First-principles data

Task: estimate the r²SCAN+rVV10 result for H2O adsorbed on the clean C54 TiSi2(001) surface (coverage 0.64 per nm², intact) (remark: not checked against measurements; the thin slab distorts; the surface is metastable, as it has a lower form).
Answer: adsorption energy E_ads (negative = exothermic) -1.03 eV

Task: estimate the transition-state theory on ωB97M-V//r²SCAN+rVV10 result for the reaction O-H* + HfCp(NMe2)3 → O-Hf(C5H5)(NMe2)2* + HNMe2 (HfCp(NMe2)3 = (cyclopentadienyl)tris(dimethylamido)hafnium) on hydroxylated monoclinic ZrO2(-111) facet bearing 4.5 bridging OH groups per square nanometer (1.33 nm² cell, gas at 10 Pa) (remark: not checked against measurements; a lower, reacted state exists).
Answer: Arrhenius activation energy for desorption of the gaseous product at 250 °C 1.36 eV and log10[k_des(product) (s⁻¹)] at 250 °C 4.7

Q: What does DD-r²SCAN give for As replacing N in beta-silicon nitride (on the N site with 3 Si neighbours at a mean 1.74 Å, net spin 1 μB at charge +1 and 0 μB at charge 0, in a metastable form at charge +1) (remark: one charge is never the lowest (negative U))?
A: The (0/+1) thermodynamic transition level above the valence band edge is 1.33 eV and the donor ionization energy (0/+1) is 5.62 eV.

Task: estimate the CCSD(T)//ωB97X-D3(BJ) result for the gas-phase dissociation GaH(AsH3) → GaH + AsH3 (remark: not checked against measurements).
Answer: bond dissociation energy at 0 K 0.14 eV

Task: estimate the r²SCAN+rVV10//rev-vdW-DF2 result for the reaction SiHOC(CH3)(CHC(CH3)(O))* → SiOC(CH3)(CHC(CH3)(O))* + H* on Co(0001) (remark: the same calculation in rev-vdW-DF2 missed its lab check).
Answer: Ea from the adsorbed reactant 0.78 eV

Task: estimate the HSE06 + transition-state theory with r²SCAN prefactors result for an O vacancy in amorphous InGaZnO4 (cooled at 3 K/ps) (168-atom sample no. 2) (remark: a learned potential made the glass; not checked against measurements; corrected for the glass's own relaxation).
Answer: common logarithm of the defect's diffusion coefficient in cm² s⁻¹, charge state +2, 100 °C -20.6, common logarithm of the defect's diffusion coefficient in cm² s⁻¹, charge state +2, 200 °C -16.1, common logarithm of the defect's diffusion coefficient in cm² s⁻¹, charge state +2, 300 °C -13.2 and common logarithm of the defect's diffusion coefficient in cm² s⁻¹, charge state +2, 400 °C -11.2

Q: What does rev-vdW-DF2 give for the reaction SiH3SiH2SiH2* → SiH3SiH2* + SiH2* on Ni-terminated δ-Ni2Si(100) (axes b < a < c) (remark: not checked against measurements; an adsorbate has partly split; a bond is so stretched that an adsorbate may be little more than its pieces)?
A: The reaction energy at infinite separation of the adsorbed species is -0.24 eV.

Q: What does RPBE-D3//r²SCAN+rVV10 give for PH3 adsorbed on α-quartz SiO2(0001) with 9.7 geminal silanols per nm² (coverage 0.70 per nm², intact) (remark: the same calculation in r2SCAN+rVV10 missed its lab check)?
A: The adsorption energy E_ads (negative = exothermic) is -0.19 eV.

Task: estimate the PBEsol ΔSCF on HSE06 geometries result for a C atom (bonded to 4 Si at 1.88 Å; 6.4 Å into the 4H-SiC from the interface at the Si face (0001) of 4H-SiC) in a stack of SiO2 on the polar planes of SiC (4H polytype) (remark: atoms' shifts narrowly missed their lab check; one small model of the interface).
Answer: C 1s core-level shift with respect to the mean binding energy in the 4H-SiC interior -0.03 eV, initial-state C 1s binding-energy shift, referenced to the average in the 4H-SiC interior -0.03 eV and total minus initial-state C 1s core-level shift (both relative to the mean line inside the 4H-SiC) 0.00 eV

Q: What does RPBE//rev-vdW-DF2 give for Co(iPr-amd)2 adsorbed on Si-terminated CoSi2(111) precovered with 16.1 Si per nm² (1.49 nm² cell, iPr-amd: N,N'-diisopropylacetamidinate) (remark: the same calculation in rev-vdW-DF2 missed its lab check on clean surfaces; may be bound too weakly, as this method favours another spin; it binds differently on the clean surface)?
A: The adsorption energy relative to that on the clean surface (positive = destabilized) is 0.42 eV.

Q: What does ωB97X-D3(BJ) give for gaseous Sb(OMe)2⁻ (singlet, anion of: dimethoxoantimony)?
A: The Hirshfeld atomic charge of Sb is -0.20 e and the q_Hirshfeld per OCH₃ ligand is -0.40 e.

Q: What does HISS give for a trivalent silicon defect (neighbors: 2 Ge + 1 O) near the interface of Si-lattice-matched strained Si0.75Ge0.25(001) with a HfO2-on-SiO2 dielectric (0.4 Å into the Si0.75Ge0.25 from interface 4, the lower (001) face of Si0.75Ge0.25 against SiO2) (remark: one site in one model; the same calculation in HSE06 failed its lab check on Si and SiC)?
A: The energy of the +1/0 transition level relative to the valence-band edge of Si0.75Ge0.25 is 0.07 eV and the energy of the 0/-1 transition level relative to the valence-band edge of Si0.75Ge0.25 is 1.04 eV.

Task: estimate the HSE06 on r²SCAN geometries result for an In atom (neighbours O at 2.08, 2.13, 2.25 and 2.35 Å; nearest metal Zn at 3.19 Å; 2.1 Å from the defect) with the most spin in its sphere at an O vacancy (charge +1; the missing O was bonded to 3 In; nearest metals In at 2.1 Å, In at 2.2 Å, In at 2.6 Å, In at 3.3 Å and Zn at 3.5 Å) in a-In–Ga–Zn–O with cation ratio In:Ga:Zn = 2:1:2 (remark: a learned potential made the glass; this form is never the stable one in HSE06).
Answer: local s spin magnetization inside the PAW sphere 0.117 electrons, p-orbital spin population in the atom's PAW sphere 0.079 electrons and d-orbital spin population in the atom's PAW sphere 0.009 electrons

Task: estimate the r²SCAN+rVV10//rev-vdW-DF2 result for the bond-breaking step that turns adsorbed HCO into adsorbed CO plus hydrogen adatom on Al/Ir-terminated IrAl(110) (remark: not checked against measurements).
Answer: reaction energy at infinite separation of the adsorbed species -1.27 eV

Task: estimate the RPBE + defect scattering theory result for Cr replacing Sc in scandium trialuminide (space group No. 221) (remark: not checked against measurements).
Answer: Δρ0/c in the dilute limit 13.8 μΩ cm per at.%

Q: What does r²SCAN + transition-state theory with r²SCAN vibrations give for niobium trialuminide (space group No. 139) (stoichiometric crystal, D022 structure) (remark: this method missed its lab check on diffusion in compounds; leaves out a mechanism that could be faster; uses lower magnetic states in which it wasn't relaxed; a lower path may exist)?
A: The Ea of the formula-unit net-transport diffusivity (not tracer) at 300 °C, ⊥ c is 5.04 eV, the log10 of the mass-transport (not tracer) diffusion coefficient of whole formula units in cm²/s at 100 °C in the basal plane is -67.6, the log10 of the mass-transport (not tracer) diffusion coefficient of whole formula units in cm²/s at 300 °C in the basal plane is -43.9, the log10 of the mass-transport (not tracer) diffusion coefficient of whole formula units in cm²/s at 400 °C in the basal plane is -37.3, the frequency factor for net diffusion of entire formula units perpendicular to the c axis (not tracer diffusion) is 2 cm²/s and the basal-plane activation volume for net diffusive transport of whole formula units (not tracer diffusion) is 1.60 atomic volumes.

Task: estimate the transition-state theory on ωB97M-V//r²SCAN+rVV10 result for the reaction O-H* + Hf(NMe2)4 → O-Hf(NMe2)3* + HNMe2 (Hf(NMe2)4 = tetrakis(dimethylamido)hafnium) at a full inhibitor layer of ethanol (bound by EtOH + OH* → C2H5O* + H2O; 5.4 per nm²), less one molecule per cell, on amorphous Al2O3 with 7.2 OH/nm² (1.11 nm² cell, gas at 10 Pa) (remark: not checked against measurements; from a constrained structure, not a true saddle; one patch of a glass that a learned potential made; the slab has a lower form; with estimated vibrations).
Answer: log10 k_fwd (k_fwd in s⁻¹, adsorbed reactant) at 250 °C -4.1

Task: estimate the PW6B95-D3(BJ)//ωB97X-D3(BJ) result for the gas-phase reaction CoCp(CO)2 + Si(OH)(NH2)3 → Co(OSi(NH2)3)(CO)2 + CpH (second reactant: a molecular model of a silanol on nitride; surface modeled: silicon nitride) (remark: not checked against measurements; another of the model's groups binds in the highest saddle, which may lie too low).
Answer: enthalpy of activation at 298 K (triplet pathway, from separated reactants) 84.4 kJ/mol

Task: estimate the r²SCAN+rVV10 result for the reaction O-H* + HfCl4 → O-HfCl3* + HCl (first ligand exchange) on Si(111), with one OH on each top Si atom (1.15 nm² cell) (remark: the saddle covers only part of the step).
Answer: R(H-Cl) in the transition-state geometry, new bond 1.84 Å, R(Hf-O) in the transition-state geometry, new bond 2.27 Å, transition-state interatomic distance of the O–H bond broken in the reaction 1.01 Å, transition-state interatomic distance of the Hf–Cl bond broken in the reaction 2.82 Å and lower bound on the TS imaginary frequency 38 cm^-1

Q: What does r²SCAN ΔSCF give for a vacancy–N defect pair (Va_O–N_O) in monoclinic hafnia (charge -1, on the O site with 4 Hf at 2.14 to 2.25 Å, atom: O with 3 Hf at 2.02 to 2.15 Å and 1 N at 2.56 Å, 2.6 Å from the defect) (remark: such values missed their lab check)?
A: The O 1s binding energy shift with respect to the corresponding site in the pristine bulk is -0.45 eV, the O 1s core-level binding energy shift relative to the average over O sites in the perfect crystal is -0.70 eV, the O 1s initial-state CLS vs. the equivalent site in defect-free bulk is -0.39 eV and the core-hole screening component of the oxygen 1s XPS chemical shift vs. the same crystallographic site in the defect-free crystal is -0.06 eV.

Q: What does ωB97X-D3(BJ) give for gaseous SiMe(OEt)3 (name: triethoxy(methyl)silane)?
A: The E_ZPE is 6.887 eV.

Task: estimate the optB88-vdW//rev-vdW-DF2 result for the reaction RhCp(CO)2(g) + 2 Al(CH3)2Cl(g) → RhAl(s) + Al(CH3)Cl2(g) + CpH(g) + 3/2 C2H2(g) + 2 CO(g) + 5/2 H2(g) (remark: this method missed its lab check, putting depositions too far uphill).
Answer: electronic reaction energy ΔEr 4.12 eV, reaction free energy at 200 °C with each gas at 1 bar 0.66 eV, reaction free energy at 300 °C with each gas at 1 bar 0.07 eV and reaction free energy at 400 °C with each gas at 1 bar -0.52 eV

Q: What does B3LYP-D4/C-PCM with no outer waters give for aqueous [TiO(C3H4O4)(H2O)4]²⁺ (distorted octahedral, singlet, ligand bound by 1 carboxyl O, protonated at carboxyl O ×2; ligand, in any protonation state: malonate)?
A: The O–H distance for the bond involving the most positive hydrogen atom is 0.972 Å, the zero-point energy is 476.2 kJ/mol and the Ti coordination number is 6.

Task: estimate the PBE0-D3(BJ) result for the gas-phase reaction TaF5(NH2Me) → TaF5 + MeNH2.
Answer: Ta-N bond distance to the departing ligand in the reactant complex 2.311 Å, sum of Wiberg-Mayer bond orders to the leaving ligand 0.38, relaxed force constant of the breaking bond 127 N/m, Σq_Bader over the atoms of the leaving ligand, reactant state 0.15 e and electronic dissociation energy with fragments kept at their geometries in the reactant 185 kJ/mol